We ran r²SCAN with HSE06 band edges on the point defect Ni_Zr in tetragonal MgZrN₂ (I4₁/amd, tetragonal) (remark: further charges may be stable) and found that its ZPL for capture of a valence-band hole (initial charge state -1) is 0.82 eV, its structural relaxation energy after a defect of charge -1 captures a hole is 0.43 eV, its mean energy of the phonons coupled to hole capture by a centre of charge -1 is 56 meV, its lower-bound estimate of the Huang–Rhys parameter S for hole trapping in charge state -1 is 7.7 and its ΔE_b (classical, nonradiative hole capture, q = -1) is 0.09 eV.